Calculated properties

Task: estimate the DFT-HSE06 result for the (010) surface of SrAgVTe3 (P21/m) (8.4 Å film) (remark: doubtful: it includes the strain energy of another functional's geometry).
Answer: surface energy per unit area 0.45 J m-2

Task: estimate the LDA (VWN) result for a (11-20)-oriented V$_{6}$Mo surface (R-3) (film thickness 16.7 Å) (remark: doubtful: it includes the strain energy of another functional's geometry).
Answer: surface energy per unit area 3.22 J m-2

Q: What does PET-MAD-S 1.6 (machine-learned potential) give for a (11-20)-oriented Ti$_{2}$TaCu$_{6}$ surface (P6/mmm) (film thickness 10.9 Å)?
A: The surface energy per unit area is 2.24 J m-2.

Q: What does DFT-r2SCAN give for the (0001) surface of ScHf2Zr4 (R-3m) (17.9 Å film)?
A: The surface energy per unit area is 1.70 J m-2.

Q: What does r²SCAN+D3(BJ) give for a (1 0 0)-oriented GaAl$_{4}$P$_{4}$As surface (Imm2) (film thickness 3.9 Å) (remark: doubtful: it includes the strain energy of another functional's geometry)?
A: The surface energy per unit area is 0.90 J m-2.

Task: estimate the DFT-r2SCAN result for a (1 0 0)-oriented LaRuGe$_{3}$ surface (I4mm) (film thickness 4.4 Å).
Answer: surface energy per unit area 1.18 J m-2

Q: What does MACE-MPA-0 (machine-learned potential) give for a (1 1 0)-oriented NbCr surface (Pm-3m) (film thickness 10.8 Å)?
A: The surface energy per unit area is 2.13 J m-2.

Q: What does HISS give for the (110) surface of Pd4AuSn (C2/m) (14.2 Å film) (remark: doubtful: it includes the strain energy of another functional's geometry)?
A: The surface energy per unit area is 1.42 J m-2.

Q: What does DFT-r2SCAN give for a (1 0 0)-oriented CaIrCoSi$_{2}$ surface (I-4m2) (film thickness 5.9 Å)?
A: The surface energy per unit area is 1.94 J m-2.

Task: estimate the MACE-MPA-0 (machine-learned potential) result for a (0 0 1)-oriented HoAgTe$_{2}$ surface (P-42$_{1}$m) (film thickness 9.3 Å).
Answer: surface energy per unit area 0.30 J m-2

Q: What does HISS give for a (0 1 0)-oriented K$_{2}$Cd$_{3}$SnP$_{4}$ surface (Cm) (film thickness 8.6 Å) (remark: doubtful: it includes the strain energy of another functional's geometry)?
A: The surface energy per unit area is 0.51 J m-2.

Q: What does DFT-r2SCAN give for a (1 0 1)-oriented Ti$_{2}$Rh$_{4}$Ni$_{2}$B surface (I4/mmm) (film thickness 17.7 Å)?
A: The surface energy per unit area is 2.37 J m-2.

Q: What does DFT-HSE06 give for the (11-20) surface of MgCd4Se2Te3 (R3m) (6.7 Å film)?
A: The surface energy per unit area is 0.29 J m-2.

Task: estimate the DFT-HSE06 result for a (1 1 0)-oriented NbVRu$_{2}$ surface (P4/mmm) (film thickness 6.2 Å) (remark: doubtful: it includes the strain energy of another functional's geometry).
Answer: surface energy per unit area 2.96 J m-2

Q: What does EAM (force field) give for a (10-10)-oriented Fe$_{3}$Co$_{2}$Pt surface (P-3m1) (film thickness 10.5 Å)?
A: The surface energy per unit area is 2.28 J m-2.

Task: estimate the PBEsol+D3 result for a (11-20)-oriented CsZnAs surface (P-6m2) (film thickness 8.4 Å) (remark: doubtful: it includes the strain energy of another functional's geometry).
Answer: surface energy per unit area 0.54 J m-2

Q: What does BEEF-vdW give for a (1 1 0)-oriented ScTe surface (P4/nmm) (film thickness 5.6 Å) (remark: doubtful: it includes the strain energy of another functional's geometry)?
A: The surface energy per unit area is 0.29 J m-2.

Task: estimate the DFT-PBEsol result for the (11-20) surface of La2GaTe (R-3m) (10.8 Å film).
Answer: surface energy per unit area 0.93 J m-2

Task: estimate the r²SCAN+D3(BJ)-ATM result for a (11-20)-oriented NaHgF$_{3}$ surface (R3c) (film thickness 5.9 Å).
Answer: surface energy per unit area 0.39 J m-2

Q: What does DFT-r2SCAN give for a (11-20)-oriented LiBaInCl$_{6}$ surface (P312) (film thickness 13.1 Å)?
A: The surface energy per unit area is 0.22 J m-2.

Task: estimate the DFT-HSE06 result for the (11-20) surface of BaPtZn (P-6m2) (4.4 Å film) (remark: doubtful: it includes the strain energy of another functional's geometry).
Answer: surface energy per unit area 0.56 J m-2

Q: What does PET-OMat-S (machine-learned potential) give for a (1 0 0)-oriented Ti$_{2}$PtNi$_{2}$ surface (P4/mbm) (film thickness 13.4 Å)?
A: The surface energy per unit area is 2.09 J m-2.

Task: estimate the DFT-HSE06 result for a (1 1 0)-oriented Au$_{2}$AgAl surface (P4/mmm) (film thickness 6.6 Å) (remark: doubtful: it includes the strain energy of another functional's geometry).
Answer: surface energy per unit area 0.89 J m-2

Task: estimate the optPBE-vdW result for the (100) surface of RuCo2Ni2 (C2/m) (7.2 Å film) (remark: doubtful: it includes the strain energy of another functional's geometry).
Answer: surface energy per unit area 2.40 J m-2

Task: estimate the HISS result for a (1 0 1)-oriented NbV$_{4}$Pt$_{5}$ surface (P4/mmm) (film thickness 10.7 Å) (remark: doubtful: it includes the strain energy of another functional's geometry).
Answer: surface energy per unit area 2.91 J m-2

Task: estimate the DFT-PBEsol result for a (1 1 0)-oriented Ca$_{2}$Hf$_{3}$O$_{8}$ surface (C2/m) (film thickness 5.5 Å).
Answer: surface energy per unit area 1.18 J m-2

Q: What does PET-OMat-S (machine-learned potential) give for a (0001)-oriented Ba$_{3}$MnN$_{3}$ surface (P6$_{3}$/m) (film thickness 5.4 Å)?
A: The surface energy per unit area is 0.26 J m-2.

Task: estimate the MACE-MPA-0 (machine-learned potential) result for a (1 0 0)-oriented Cs$_{3}$VO$_{2}$S$_{2}$ surface (Imm2) (film thickness 13.0 Å) (remark: doubtful: the cells may differ in a second way, such as a distortion that only some of them made, so their differences needn't come from the stated change).
Answer: surface energy per unit area 0.05 J m-2

Task: estimate the DFT-r2SCAN result for a (10-11)-oriented CoPt$_{2}$Cu$_{2}$ surface (R-3m) (film thickness 6.9 Å).
Answer: surface energy per unit area 1.90 J m-2

Task: estimate the r²SCAN+SOC result for a (1 0 0)-oriented Ti$_{5}$Ge surface (Cmmm) (film thickness 7.8 Å) (remark: doubtful: it includes the strain energy of another functional's geometry).
Answer: surface energy per unit area 1.81 J m-2

Q: What does PET-OMAD-S (machine-learned potential) give for a (1 1 1)-oriented Ca$_{2}$Rh$_{6}$B surface (Fm-3m) (film thickness 9.3 Å)?
A: The surface energy per unit area is 1.52 J m-2.

Q: What does DFT-r2SCAN give for a (10-10)-oriented MgAgCl$_{3}$ surface (P-31m) (film thickness 22.7 Å)?
A: The surface energy per unit area is 0.25 J m-2.